{"compound": "Cd₃S₂Se", "space_group": "P3m1, #156", "system": "under biaxial strain of +1.5% in the (0001) plane", "method": "DFT-PBE", "mean electron effective mass [m_e]": 0.09}
{"compound": "ordered Mg₀.₂₅Cd₀.₅Zn₀.₂₅O", "space_group": "P3m1, #156", "system": "under biaxial strain of -0.5% in the (112̄0) plane", "method": "AM05", "mean electron effective mass [m_e]": 0.11}
{"compound": "R-niobium pentoxide", "system": "uniaxially strained by -1% along [100]", "method": "DFT-PBE", "mean electron effective mass [m_e]": 0.62, "experimental value": "unstrained Nb2O5 (phase not stated): electron mass = 3 m_e (density-of-states)"}
{"compound": "ordered Zn₀.₅Hg₀.₅S₀.₅Se₀.₅", "space_group": "P3m1, #156", "system": "1.5 GPa", "method": "DFT-PBE", "remark": "doubtful: the gap is so narrow that the bands may be inverted", "mean electron effective mass [m_e]": 0.04}
{"compound": "NiPO₃", "space_group": "C2/m, #12", "method": "DFT-PBE", "remark": "doubtful", "mean electron effective mass [m_e]": 5.42}
{"compound": "ordered Hf₀.₅Zr₀.₅O₂", "space_group": "Pc, #7", "system": "under biaxial strain of +1.6% in the (001) plane", "method": "DFT-r2SCAN", "mean electron effective mass [m_e]": 2.26}
{"compound": "Pb₃ZnS₄", "space_group": "R3̄m, #166", "method": "DFT-PBE", "mean electron effective mass [m_e]": 0.27}
{"compound": "ordered BaHf₀.₅Zr₀.₂₅Ti₀.₂₅O₃", "space_group": "I4mm, #107", "method": "DFT-PBE", "mean electron effective mass [m_e]": 0.75}
{"compound": "ordered MoS₀.₅SeTe₀.₅", "space_group": "Cm, #8", "system": "uniaxially strained by +2.4% along [001]", "method": "r²SCAN+D3(BJ)", "mean electron effective mass [m_e]": 0.60}
{"compound": "YSc₂In₂N₅", "space_group": "Cm, #8", "system": "-3% equibiaxial strain in (001), other strain components zero", "method": "DFT-PBE", "mean electron effective mass [m_e]": 0.44}
{"compound": "arsenopyrite (iron arsenic sulfide)", "system": "+2% equibiaxial strain in (100), other strain components zero", "method": "DFT (LDA)", "remark": "doubtful", "mean electron effective mass [m_e]": 0.94}
{"compound": "Ge₂N₂O", "space_group": "Cmc2₁, #36", "system": "under biaxial strain of +1% in the (001) plane", "method": "MS2", "mean electron effective mass [m_e]": 0.30}